Computed values

r²SCAN+rVV10 predicts that melt-quenched amorphous SiAlBOx (Si:Al:B = 49:26:25) (remark: a learned potential made the glass) has an electronic dielectric constant of 2.23 and a static dielectric constant ε0 of 4.25.